{"compound": "AgBa", "space_group": "Pnma", "system": "r2SCAN structure, axes b < c < a", "method": "r2SCAN with spin–orbit coupling", "specific Sharvin conductance, (111) plane [×10¹⁵ S/m²]": 0.268}